Computed values

VW2TaS8 (space group P3m1), neutral W vacancy (site 2 of 2), 36-atom cell, from the pure elements
functional: rVV10
defect formation enthalpy ΔH_f: 5.0 eV

W2SeTe3 (space group Pm), sheet, 4 layers
functional: HSE06+D3(BJ)
density of electronic states g(E) within roughly 0.2 eV on either side of the Fermi level: 0.122 states/eV per atom

MgSe3TeZn3 (space group P3m1, No. 156), Bi substituting for Te, on 1 of 4 sublattice sites
functional: hybrid DFT (HSE06)
remark: doubtful: it includes the strain energy of another functional's geometry
substitution energy: 2.2 eV

Ge2SeTe (space group R3m, No. 160), (11-20) face, 8.2 Å thin film
functional: DFT (PBEsol)
surface energy per unit area: 0.3 J/m²

Cu3In8Ir (space group Pm-3m, No. 221)
functional: hybrid DFT (HSE06)
incompressibility: 71 GPa

F2O6P2Zr (space group P-3m1, No. 164)
functional: SevenNet-l3i5+D3(BJ) (machine-learned potential)
lowest Γ-point phonon frequency excluding acoustic modes (imaginary reported as negative): 42.19 cm⁻¹

InPRh2 (space group Pmmn, No. 59), (100) face, 3.5 Å thin film
functional: DFT-LDA
electron work function: 4.6 eV

CoFe6Pd5 (space group Immm, No. 71), (001) face, 5.6 Å thin film
functional: DFT (PBEsol)
density of electronic states g(E) within roughly 0.2 eV on either side of the Fermi level: 0.933 states/eV per atom
spin polarization ratio near the Fermi energy: -65.38 %
largest on-site spin moment: 3.095 μB